Computed values

According to optB88-vdW//rev-vdW-DF2, BH$_3$* → BH$_2$* + H* on Rh(211) precovered with 1.7 hfac nm⁻² (1.78 nm² cell, hfac: hexafluoroacetylacetonate) (remark: the same calculation in rev-vdW-DF2 missed its lab check on clean surfaces' barriers; the layer has a lower arrangement that the search missed; the search may have missed a lower arrangement of the layer) has an E$_a$ from the adsorbed reactant of 0.23 eV and a reverse barrier height, E$_b$,rev, from products at infinite separation on the surface of 0.50 eV.